Computed values

Task: estimate the HISS result for IrNiCuAg4 in Cm.
Answer: D(E) averaged from about 0.4 eV below to about 0.4 eV above EF 0.350 states/eV per atom and excess enthalpy over a mechanical mixture of Cm IrNiCu5 and Cm IrNiAg5 41.27 meV per atom

Q: What does PBEsol give for a (001) film of MgZnO2 (about 12 Å thick ({110} on the underlying cubic axes))?
A: The conduction band minimum below the vacuum level is 4.67 eV.

Q: What does r2SCAN+D3(BJ) give for a neutral gallium monovacancy (site 3 of 3) in Ga6AlAs7 in Imm2 (28-atom cell, from the pure elements) (remark: doubtful: it includes the strain energy of another functional's geometry)?
A: The defect formation energy is 3.97 eV.

Q: What does HSE06 give for bismuth on the copper site (4-fold site) in dolerophanite (Cu2SO5) (25% Bi)?
A: The calculated gap between the highest occupied and lowest unoccupied levels is 1.668 eV, the total spin moment per cell is 2 μB and the largest single-site spin moment (m_max) is 0.741 μB.

Task: estimate the Hartree-Fock result for Ba3NiO4 in R-3c.
Answer: largest single-site spin moment (m_max) 1.880 μB

Q: What does PET-OMat-S (machine-learned potential) give for zinc on the nickel site in WNiAl2 in Fm-3m (1 in 8)?
A: The substitutional energy is 1.12 eV.

Q: What does PBEsol give for a neutral titanium monovacancy (site 1 of 2) in ordered Hf0.2Ti0.8C in C2/m (30-atom cell, from the pure elements)?
A: The defect formation energy is 9.24 eV.

Q: What does PBEsol give for germanium on the aluminum site in Pu3Al in P4mm (1 in 8)?
A: The D(E) averaged from about 0.4 eV below to about 0.4 eV above EF is 2.465 states/eV per atom, the spin polarization ratio near the Fermi energy is 0.35 %, the total spin moment per cell is 0.188 μB and the largest single-site spin moment (m_max) is 3.653 μB.

Task: estimate the r2SCAN result for the (10-10) surface of Ru4Pt in P63/mmc (4.7 Å film).
Answer: D(E) averaged from about 0.2 eV below to about 0.2 eV above EF 1.238 states/eV per atom

Task: estimate the PBEsol result for the (100) surface plane of HfIr2In in I4/mmm (4.3 Å film) (remark: doubtful).
Answer: D(E) averaged from about 0.2 eV below to about 0.2 eV above EF 0.787 states/eV per atom

Task: estimate the optB86b-vdW result for Hf2AlN MAX phase in P63/mmc.
Answer: D(E) averaged from about 0.2 eV below to about 0.2 eV above EF 0.349 states/eV per atom

Task: estimate the r2SCAN result for Ti6PdBi in Pm-3.
Answer: D(E) averaged from about 0.4 eV below to about 0.4 eV above EF 1.021 states/eV per atom

Task: estimate the HSE12 result for a (101)-oriented film of Sr2YCu3O6 (about 11 Å thick (on the ordered crystal's own axes)) (remark: doubtful: this k-mesh is coarse for a metal).
Answer: work function Φ 3.82 eV

Task: estimate the r2SCAN result for PrCo2Si2 in I4/mmm.
Answer: D(E) averaged from about 0.2 eV below to about 0.2 eV above EF 0.845 states/eV per atom, spin polarization ratio near the Fermi energy 51.95 % and largest single-site spin moment (m_max) 1.843 μB

Q: What does TASK give for neutral antisite germanium on the tin sublattice in HfSn2GeO8 in Immm (24-atom cell)?
A: The median energy of optical transitions is 11.02 eV.

Task: estimate the HSE06 result for a neutral Pb interstitial in Pb6Sn2Se3Te5 in Amm2 (32-atom cell).
Answer: calculated gap between the highest occupied and lowest unoccupied levels 0.000 eV